First-principles data

* Ca₃Pd₂Al₂ in Pbcm: DFT (r2SCAN) principal EFG component V_zz at the Pd site 10.1 ×10²¹ V/m², asymmetry parameter of the electric field gradient at Pd 0.91, magnitude of the Pd quadrupole coupling constant 161 MHz, maximum palladium nuclear quadrupole resonance (NQR) frequency 43.2 MHz
* Ni3PdAl4 in P4/mmm: DFT (r2SCAN) principal EFG component V_zz at the Pd site 0.61 ×10²¹ V/m², asymmetry parameter of the electric field gradient at Pd 0.00, magnitude of the Pd quadrupole coupling constant 9.69 MHz, maximum palladium nuclear quadrupole resonance (NQR) frequency 2.91 MHz, principal EFG component V_zz at the Al site -0.02 ×10²¹ V/m²
* Ga₂SnSe₄ in Cccm: r2SCAN+rVV10 principal EFG component V_zz at the Ga site -2.13 ×10²¹ V/m², asymmetry parameter of the electric field gradient at Ga 0.62, magnitude of the Ga quadrupole coupling constant 8.82 MHz, maximum gallium nuclear quadrupole resonance (NQR) frequency 4.68 MHz, principal EFG component V_zz at the Sn site 3.19 ×10²¹ V/m², asymmetry parameter of the electric field gradient at Sn 0.90
* Hf₅In₄Al in P4/mmm: DFT (r2SCAN) principal EFG component V_zz at the Al site -2.79 ×10²¹ V/m², asymmetry parameter of the electric field gradient at Al 0.00, magnitude of the Al quadrupole coupling constant 9.89 MHz, maximum aluminum nuclear quadrupole resonance (NQR) frequency 2.97 MHz
* Zr3Zn2Ga in Cmmm: DFT (r2SCAN) principal EFG component V_zz at the Zn site -2.87 ×10²¹ V/m², asymmetry parameter of the electric field gradient at Zn 0.02, magnitude of the Zn quadrupole coupling constant 8.46 MHz, maximum zinc nuclear quadrupole resonance (NQR) frequency 2.54 MHz, principal EFG component V_zz at the Ga site -4.79 ×10²¹ V/m², asymmetry parameter of the electric field gradient at Ga 0.05
* LaAg₃Al₂ in Cmcm: DFT (r2SCAN) principal EFG component V_zz at the La site 3.73 ×10²¹ V/m², asymmetry parameter of the electric field gradient at La 0.57, magnitude of the La quadrupole coupling constant 18.6 MHz, maximum lanthanum nuclear quadrupole resonance (NQR) frequency 3.85 MHz, principal EFG component V_zz at the Al site 0.74 ×10²¹ V/m², asymmetry parameter of the electric field gradient at Al 0.81
* VI₂·2H₂O in P1̄: r2SCAN+U+rVV10 principal EFG component V_zz at the V site -4.80 ×10²¹ V/m², asymmetry parameter of the electric field gradient at V 0.15, magnitude of the V quadrupole coupling constant 6.03 MHz, maximum vanadium nuclear quadrupole resonance (NQR) frequency 1.29 MHz, principal EFG component V_zz at the O site -15.3 ×10²¹ V/m², asymmetry parameter of the electric field gradient at O 0.66
* CaLaON in Pbcm: DFT (r2SCAN) principal EFG component V_zz at the N site -2.04 ×10²¹ V/m², asymmetry parameter of the electric field gradient at N 0.33, magnitude of the N quadrupole coupling constant 1.01 MHz, maximum nitrogen nuclear quadrupole resonance (NQR) frequency 0.837 MHz
* LiSm₂FeO₆ in R3̄: r2SCAN+U principal EFG component V_zz at the Li site 0.071 ×10²¹ V/m², asymmetry parameter of the electric field gradient at Li 0.00, magnitude of the Li quadrupole coupling constant 0.068 MHz, maximum lithium nuclear quadrupole resonance (NQR) frequency 0.034 MHz, principal EFG component V_zz at the Fe site 0.54 ×10²¹ V/m², asymmetry parameter of the electric field gradient at Fe 0.13
* Mg₄Pd₂Cu in R3̄m: DFT (r2SCAN) principal EFG component V_zz at the Pd site 0.78 ×10²¹ V/m², asymmetry parameter of the electric field gradient at Pd 0.00, magnitude of the Pd quadrupole coupling constant 12.4 MHz, maximum palladium nuclear quadrupole resonance (NQR) frequency 3.71 MHz, principal EFG component V_zz at the Cu site 0.69 ×10²¹ V/m², asymmetry parameter of the electric field gradient at Cu 0.00
* MnGaF5 in Immm: r2SCAN+U principal EFG component V_zz at the Mn site -6.98 ×10²¹ V/m², asymmetry parameter of the electric field gradient at Mn 0.91, magnitude of the Mn quadrupole coupling constant 55.7 MHz, maximum manganese nuclear quadrupole resonance (NQR) frequency 14.9 MHz, principal EFG component V_zz at the Ga site -2.21 ×10²¹ V/m², asymmetry parameter of the electric field gradient at Ga 0.86
* Sc₄Pd₂AgGa in R3̄m: DFT (r2SCAN) principal EFG component V_zz at the Ga site -0.65 ×10²¹ V/m², asymmetry parameter of the electric field gradient at Ga 0.00, magnitude of the Ga quadrupole coupling constant 2.68 MHz, maximum gallium nuclear quadrupole resonance (NQR) frequency 1.34 MHz
* ScPaS₄ in C2/m: r2SCAN+rVV10 principal EFG component V_zz at the Sc site 1.44 ×10²¹ V/m², asymmetry parameter of the electric field gradient at Sc 0.06, magnitude of the Sc quadrupole coupling constant 7.66 MHz, maximum scandium nuclear quadrupole resonance (NQR) frequency 1.64 MHz, principal EFG component V_zz at the Pa site 25.9 ×10²¹ V/m², asymmetry parameter of the electric field gradient at Pa 0.29
* Sr₂YPt₄In₃ in P4̄m2: DFT (r2SCAN) principal EFG component V_zz at the Sr site 1.39 ×10²¹ V/m², asymmetry parameter of the electric field gradient at Sr 0.07, magnitude of the Sr quadrupole coupling constant 10.3 MHz, maximum strontium nuclear quadrupole resonance (NQR) frequency 1.71 MHz, principal EFG component V_zz at the Y site 6.50 ×10²¹ V/m², asymmetry parameter of the electric field gradient at Y 0.00
* FeInUS₃ in Cmcm: DFT (r2SCAN) principal EFG component V_zz at the Fe site -5.05 ×10²¹ V/m², asymmetry parameter of the electric field gradient at Fe 0.83, principal EFG component V_zz at the In site 2.09 ×10²¹ V/m², asymmetry parameter of the electric field gradient at In 0.63, magnitude of the In quadrupole coupling constant 38.9 MHz, maximum indium nuclear quadrupole resonance (NQR) frequency 6.27 MHz
* NaYTe₄O₁₀ in P4₂/nbc: DFT (r2SCAN) principal EFG component V_zz at the Na site 1.43 ×10²¹ V/m², asymmetry parameter of the electric field gradient at Na 0.00, magnitude of the Na quadrupole coupling constant 3.61 MHz, maximum sodium nuclear quadrupole resonance (NQR) frequency 1.80 MHz, principal EFG component V_zz at the Y site 2.74 ×10²¹ V/m², asymmetry parameter of the electric field gradient at Y 0.22
* Y2Cu3Al in P63/mmc: DFT (r2SCAN) principal EFG component V_zz at the Al site 0.55 ×10²¹ V/m², asymmetry parameter of the electric field gradient at Al 0.00, magnitude of the Al quadrupole coupling constant 1.95 MHz, maximum aluminum nuclear quadrupole resonance (NQR) frequency 0.585 MHz
* YFe₂ in I4₁/amd: DFT (r2SCAN) principal EFG component V_zz at the Y site 2.80 ×10²¹ V/m², asymmetry parameter of the electric field gradient at Y 0.00, principal EFG component V_zz at the Fe site -5.42 ×10²¹ V/m², asymmetry parameter of the electric field gradient at Fe 0.36
* CmTiO3 in Pnma: r2SCAN+U principal EFG component V_zz at the Ti site 6.38 ×10²¹ V/m², asymmetry parameter of the electric field gradient at Ti 0.75, magnitude of the Ti quadrupole coupling constant 38.1 MHz, maximum titanium nuclear quadrupole resonance (NQR) frequency 7.67 MHz
* NiIr3Ge4 in Pm: DFT (r2SCAN) principal EFG component V_zz at the Ni site 3.12 ×10²¹ V/m², asymmetry parameter of the electric field gradient at Ni 0.67, magnitude of the Ni quadrupole coupling constant 12.2 MHz, maximum nickel nuclear quadrupole resonance (NQR) frequency 6.55 MHz
* Ag2Au4Sn3 in C2/m: DFT (r2SCAN) principal EFG component V_zz at the Ag site 4.97 ×10²¹ V/m², asymmetry parameter of the electric field gradient at Ag 0.02
* YCu₂In in P6₃/mmc: DFT (r2SCAN) principal EFG component V_zz at the In site 16.9 ×10²¹ V/m², asymmetry parameter of the electric field gradient at In 0.00, magnitude of the In quadrupole coupling constant 316 MHz, maximum indium nuclear quadrupole resonance (NQR) frequency 52.6 MHz
* LaAu₂Zn in Pnma: DFT (r2SCAN) principal EFG component V_zz at the La site -7.26 ×10²¹ V/m², asymmetry parameter of the electric field gradient at La 0.93, magnitude of the La quadrupole coupling constant 36.2 MHz, maximum lanthanum nuclear quadrupole resonance (NQR) frequency 7.03 MHz, principal EFG component V_zz at the Zn site 3.16 ×10²¹ V/m², asymmetry parameter of the electric field gradient at Zn 0.39
* DyRh₂B₂C in I4/mmm: DFT (r2SCAN) principal EFG component V_zz at the Rh site 12.8 ×10²¹ V/m², asymmetry parameter of the electric field gradient at Rh 0.00, principal EFG component V_zz at the B site -1.47 ×10²¹ V/m², asymmetry parameter of the electric field gradient at B 0.00, magnitude of the B quadrupole coupling constant 1.45 MHz, maximum boron nuclear quadrupole resonance (NQR) frequency 0.724 MHz
* Mg₂TeI₂ in R3̄m: r2SCAN+rVV10 principal EFG component V_zz at the I site -4.10 ×10²¹ V/m², asymmetry parameter of the electric field gradient at I 0.00, magnitude of the I quadrupole coupling constant 68.2 MHz, maximum iodine nuclear quadrupole resonance (NQR) frequency 20.4 MHz
* Pb₆Bi₂Po₂S₇ in R3̄m: r2SCAN+rVV10 principal EFG component V_zz at the Bi site 0.98 ×10²¹ V/m², asymmetry parameter of the electric field gradient at Bi 0.00, magnitude of the Bi quadrupole coupling constant 10.0 MHz, maximum bismuth nuclear quadrupole resonance (NQR) frequency 1.67 MHz, principal EFG component V_zz at the Po site 15.6 ×10²¹ V/m², asymmetry parameter of the electric field gradient at Po 0.00
* Ag₂Cu₂O₃ in I4₁/amd: DFT (r2SCAN) principal EFG component V_zz at the Ag site -19.2 ×10²¹ V/m², asymmetry parameter of the electric field gradient at Ag 0.08, principal EFG component V_zz at the Cu site 2.73 ×10²¹ V/m², asymmetry parameter of the electric field gradient at Cu 0.99, magnitude of the Cu quadrupole coupling constant 14.5 MHz, maximum copper nuclear quadrupole resonance (NQR) frequency 8.36 MHz
* In₂Sn in C2/m: DFT (r2SCAN) principal EFG component V_zz at the Sn site -5.37 ×10²¹ V/m², asymmetry parameter of the electric field gradient at Sn 0.51
* LiCuRuF₆ in Pc: DFT (r2SCAN) principal EFG component V_zz at the Li site 0.073 ×10²¹ V/m², asymmetry parameter of the electric field gradient at Li 0.71, magnitude of the Li quadrupole coupling constant 0.070 MHz, maximum lithium nuclear quadrupole resonance (NQR) frequency 0.038 MHz, principal EFG component V_zz at the Cu site -19.0 ×10²¹ V/m², asymmetry parameter of the electric field gradient at Cu 0.07
* SrYPt₂As₂ in P6₃/mmc: DFT (r2SCAN) principal EFG component V_zz at the Sr site -2.17 ×10²¹ V/m², asymmetry parameter of the electric field gradient at Sr 0.00, magnitude of the Sr quadrupole coupling constant 16.0 MHz, maximum strontium nuclear quadrupole resonance (NQR) frequency 2.67 MHz, principal EFG component V_zz at the Y site -0.28 ×10²¹ V/m², asymmetry parameter of the electric field gradient at Y 0.00
* YFeF₆ in R3̄: r2SCAN+U principal EFG component V_zz at the Y site -0.50 ×10²¹ V/m², asymmetry parameter of the electric field gradient at Y 0.00, principal EFG component V_zz at the Fe site -0.22 ×10²¹ V/m², asymmetry parameter of the electric field gradient at Fe 0.00, principal EFG component V_zz at the F site 7.64 ×10²¹ V/m², asymmetry parameter of the electric field gradient at F 0.09
* La2Ir4Sn3Sb in P-4m2: DFT (r2SCAN) principal EFG component V_zz at the La site 4.57 ×10²¹ V/m², asymmetry parameter of the electric field gradient at La 0.45, magnitude of the La quadrupole coupling constant 22.8 MHz, maximum lanthanum nuclear quadrupole resonance (NQR) frequency 4.78 MHz, principal EFG component V_zz at the Sb site -9.71 ×10²¹ V/m², asymmetry parameter of the electric field gradient at Sb 0.00